First-principles data

TASK predicts that V_O defect in the interface region of Al2O3 on Al0.25Ga0.75N(0001) (1.1 Å into amorphous Al2O3 from interface 2 (N face, (000-1), of Al0.25Ga0.75N)) (remark: one site in one model; a nearby site is lower; a lower state of another sort isn't counted; the defect moves or rebonds away from this site; a lower structure may be missing; the same calculation in HSE06 missed its lab check) has a trap energy ET − EV for the +2/0 transition, with respect to the Al0.25Ga0.75N valence band of 1.00 eV.
HISS gives interstitial H near the interface of Si3N4 on the polar faces of Al0.25Ga0.75N (1.7 Å into the amorphous Si3N4 from interface 1, the metal face, (0001), of Al0.25Ga0.75N against Si3N4, bonded to 1 N at charge +1, bonded to 1 Ga at charge -1) (remark: one site in one model; a metastable level in HSE06; the H stays a proton, with its electrons on the stack's own atoms; the same calculation in HSE06 missed its lab check) a trap energy ET − EV for the 0/-1 transition, with respect to the Al0.25Ga0.75N valence band of 3.07 eV.
TASK gives a Ga dangling bond (backed by three N) with Si in place of the Ga near the interface of SiO2 on the polar faces of Al0.25Ga0.75N (0.6 Å into the Al0.25Ga0.75N from interface 1, the metal face, (0001), of Al0.25Ga0.75N against SiO2) (remark: one site in one model; its depth differs with its charge; the same calculation in HSE06 missed its lab check) a trap energy ET − EV for the +2/+1 transition, with respect to the Al0.25Ga0.75N valence band of 1.81 eV.